Computed values

Crystal	Case	Theory	Remark	Transition-state energy relative to the gas-phase molecule and pristine glass [eV]	Transition-state energy above the molecule's lowest state beside the bond [eV]
amorphous silicon oxycarbide with 9% C and no H (modelled as Si42C10O64)	reaction Si-C + CH3OH → Si-OCH3 + H-C of one molecule with one Si-C bond, at one 1.94 Å bond picked for a low transition state, with the attacked Si bonded to 3 O and 1 C, and the leaving C to 4 Si at angles of 106°, 110° and 114° to the bond	r2SCAN+rVV10	barely checked against measurements; the glass is a bond-switching model; probably about 0.2 eV too low, to judge by coupled cluster on molecules	0.25	0.99